First-principles data

Q: What does HSE06 give for an O vacancy with added 2 H near the interface of amorphous Al2O3 on β-Ga2O3(-201) (3.1 Å into the amorphous Al2O3 from interface 1) (remark: one site in one model; a metastable level; its depth differs with its charge; this method missed its lab check)?
A: The Fermi-level position of the +3/+2 charge-state crossover above the β-Ga2O3 VBM is 1.06 eV.

Q: What does HSE06 give for the point defect Ti_Ga in Ga7AlAs8 (space group F-43m, cubic) (ordered-alloy host, Wyckoff position 24g, coordinated by 4 As atoms (mean bond length 2.46 Å)) (remark: unreliable, as a larger cell changes the relaxation energy greatly; this method missed its lab check on levels)?
A: The relaxation energy for electron capture in charge state +1 is 0.14 eV and the average phonon energy ⟨ħω⟩ for electron trapping at a defect of charge +1 is 28 meV.